We ran PBEsol+DMFT on AgCo4MnTe5Se3 [No. 8] and found that its largest long-lived d-shell local moment in the paramagnetic state is 3.842 Bohr magnetons and its maximum short-time (τ = 0) d-shell moment is 3.947 Bohr magnetons.
We ran PBEsol+DMFT on HfVS2Se2 [C2/m] and found that its largest long-lived d-shell local moment in the paramagnetic state is 1.045 Bohr magnetons, its maximum short-time (τ = 0) d-shell moment is 1.988 Bohr magnetons and its quasiparticle mass renormalization is 1.950.
When the (110) surface of Heusler HfPd2Al (4.5 Å film) is calculated with PBEsol+DMFT, the largest long-lived d-shell local moment in the paramagnetic state is 0.019 Bohr magnetons, the maximum short-time (τ = 0) d-shell moment is 0.777 Bohr magnetons and the quasiparticle mass renormalization is 1.006.
We ran PBEsol+DMFT on Na2CdMnCl6 [No. 146] and found that its largest long-lived d-shell local moment in the paramagnetic state is 4.869 Bohr magnetons and its maximum short-time (τ = 0) d-shell moment is 4.882 Bohr magnetons.
We ran PBEsol+DMFT on Pt substituting for Cu in TiCo4Cu [F-43m] (1 in 4) and found that its largest long-lived d-shell local moment in the paramagnetic state is 0.533 Bohr magnetons and its maximum short-time (τ = 0) d-shell moment is 1.617 Bohr magnetons.
We ran PBEsol+DMFT on a (100) film of VWRu (about 8 Å thick, with Os for the outermost Ru) and found that its largest long-lived d-shell local moment in the paramagnetic state is 0.301 Bohr magnetons, its maximum short-time (τ = 0) d-shell moment is 1.895 Bohr magnetons and its quasiparticle mass renormalization is 1.138.
When LaNiO3 [No. 15] is calculated with PBEsol+DMFT, the largest long-lived d-shell local moment in the paramagnetic state is 0.533 Bohr magnetons, the maximum short-time (τ = 0) d-shell moment is 1.337 Bohr magnetons and the quasiparticle mass renormalization is 2.581.
We ran PBEsol+DMFT on a (001) surface slab of Mn4GeS8 (about 14 Å thick (on the ordered crystal's own axes), with Se for the outermost S) and found that its largest long-lived d-shell local moment in the paramagnetic state is 1.896 Bohr magnetons and its maximum short-time (τ = 0) d-shell moment is 2.591 Bohr magnetons.